Calculated properties

When NaBiHf2O6 (R3, #146) is calculated with r2SCAN, the density is 8.485 g/cm³, the mean distance to the nearest neighbour is 2.110 Å, the lattice constant a is 5.699 Å, the lattice constant c is 14.30 Å and the mean distance from the Hf site to its first shell of neighbours is 2.066 Å.